Calculations on the reaction O-H* + Hf(NEtMe)4 → O-Hf(NEtMe)3* + HNEtMe (Hf(NEtMe)4 = tetrakis(ethylmethylamido)hafnium) on dried amorphous SiO$_2$ surface exposing strained Si sites (free OH density 1.4 nm⁻²) (1.45 nm² supercell) with r2SCAN+rVV10 (remark: not checked against measurements; one patch of a glass that a learned potential made; the path is probably at a poor site; the slab has a lower form) yield a reaction energy before product desorption, relative to the separated reactants of -2.28 eV, an E(separated products) − E(separated reactants) of -1.71 eV and a byproduct desorption energy, E$_{des}$ of 0.57 eV.
Calculations on the reaction Hf-O + HBr → Hf-Br + H-O of one molecule with one Hf-O bond in HfO$_2$ with an amorphous structure (one typical site: 2.26 Å bond, attacked Hf with 7 O neighbors, leaving O with 4 Hf neighbors, angles to the bond 103°, 114° and 137°) with r2SCAN+rVV10 (remark: this method missed its lab check on reaction energies; a learned potential made the glass; other bonds change too; the search is unsure in glasses with a metal; the molecule falls apart with no barrier; includes a lasting rearrangement of the glass) yield a ΔE$_{rxn}$ (vs. free molecule + empty glass, negative = favourable) of 2.52 eV.
Calculations on a free-standing 0.84 nm thick (001) film of NiSi in Pnma (12 atomic layers, both faces Si-terminated and cut 0.59 Å above the next Ni layer, with 5.9 F atoms/nm² adsorbed in an ordered layer on the top face) with r²SCAN yield a density of states at the Fermi energy per conductor atom of 0.407 states/(eV atom).
Calculations on the ligand redistribution SiBr$_4$(g) + Zn(C$_2$H$_5$)$_2$(g) → SiBr$_3$CH$_2$CH$_3$(g) + Zn(C$_2$H$_5$)Br(g) with PBE0-D3(BJ)//ωB97X-D3(BJ) (remark: not checked against measurements) yield a Δ‡H at 298 K (singlet PES, referenced to separated reactants) of 73.2 kJ/mol.
With PBEsol ΔSCF on r2SCAN+rVV10 geometries, we obtain for a surface O atom (bonded to Ga, and to W of the adsorbate; 0.6 Å below the adsorbate-free surface's top heavy atom) beside the adsorbed product of the step O-WF5* + H2O → O-WF4(OH)* + HF (earlier: WF6 binds at O-H and loses F as HF) on a-InGaZnO$_4$ (6.9 OH/nm²) (0.86 nm⁻² coverage) (remark: its lab check passed, but had no case like this; one small patch, and a learned potential made the glass; the surface is metastable, as it has a lower form; the product may have lower forms) an O 1s binding energy (referenced to the vacuum level of the adsorbate-free surface, calibrated to one measured line) of 536.45 eV and an oxygen 1s core-electron binding energy shift (ΔCEBE) from the same level in the substrate of 1.81 eV.
With B2GP-PLYP-D3(BJ)//ωB97X-D3(BJ), we obtain for the gas-phase dissociative ionization e⁻ + RhCp(NCMe) → Rh(NCMe) + Cp⁺ + 2 e⁻ (NCMe: acetonitrile) (remark: not checked against measurements) a reaction threshold energy from thermochemistry at 0 K of 11.37 eV.
Calculations on polar orthorhombic (Pca21) ZrO2 with Y on 6.25% of the cation sites and compensating vacancies on 1.56% of the O sites ((111) film at -2% biaxial strain, one quasi-random Zr30Y2O63 cell, single domain, axis 1 the long one and 3 along the polarization as counted from fluorite) with r2SCAN+rVV10 (remark: not checked against measurements) yield a C$_{11}$ of 397 GPa, a C$_{22}$ of 386 GPa, a C$_{33}$ of 374 GPa, a C$_{23}$ of 132 GPa, a C$_{13}$ of 137 GPa and a C$_{12}$ of 174 GPa.
With harmonic transition-state theory on r2SCAN+rVV10//rev-vdW-DF2, we obtain for the reaction N2H4* + O* → NH2NH* + OH* on Ru(0001) precovered with 5.9 O per nm² (1.02 nm² cell) (remark: the same calculation in rev-vdW-DF2 missed its lab check on clean surfaces' barriers) a 300 °C reverse rate constant per site at unit coverages, log10(k/s⁻¹) of 8.7.
Calculations on a Zn atom (with a share of the trapped electrons; neighbours O at 1.99, 1.99 and 2.17 Å; nearest metal Ga at 2.51 Å; 1.54 Å from the defect) at an O vacancy (charge 0; the missing O was bonded to 1 Ga and 2 Zn; nearest metals Zn at 1.5 Å, Ga at 1.6 Å, Zn at 1.8 Å, Zn at 3.4 Å and In at 3.6 Å) in amorphous multicomponent oxide with In, Ga and Zn cations in a mole ratio of 1:1:4 with r²SCAN (remark: such values missed their lab check; a learned potential made the glass; the sign means little, as η is near 1) yield a ⁶⁷Zn quadrupole coupling constant (C_Q) of 17.3 MHz and a η$_Q$ of 0.91.
With rev-vdW-DF2, we obtain for a single Rh adatom on Si(111), with one CH3 on each top Si atom (unreacted with the surface) (remark: the same calculation in r2SCAN+rVV10 missed its lab check; may include a change of the surface itself; an atom lies within the surface) an adatom binding energy E$_b$, free-atom reference (positive = bound) of 4.91 eV.
With RPBE on rescaled rev-vdW-DF2 geometries, we obtain for the Al$_3$Ta(110) slab with one Cu atom substituted at the Ta site 1.3 Å below its Al-terminated surface (Cu displaced from the lattice site after relaxation) (remark: the same calculation in rev-vdW-DF2 missed its lab check on pure metals) a Cu_Ta defect formation energy with chemical potentials from solid Cu and solid Ta of 1.35 eV and a ΔE$_{seg}$ (this site minus the equivalent site at 4.0 Å depth) of -0.06 eV.
With LAK on r2SCAN geometries, we obtain for an In atom (neighbours O at 2.06, 2.07, 2.07, 2.24 and 2.36 Å; nearest metal Ga at 3.05 Å; 3.46 Å from the defect) at an O vacancy (charge +1; the missing O was bonded to 1 In, 1 Ga and 1 Zn; nearest metals Ga at 1.7 Å, Zn at 2.0 Å, In at 2.5 Å, Ga at 3.1 Å and In at 3.5 Å) in amorphous multicomponent oxide with In, Ga and Zn cations in a mole ratio of 1:3:2 (remark: a learned potential made the glass; this form is never the stable one in HSE06) a s-projected atomic spin population (PAW sphere) of -0.002 electrons, a p-electron spin moment of the atom within its PAW sphere of -0.003 electrons and a d contribution to the atomic spin moment inside the PAW sphere of 0.000 electrons.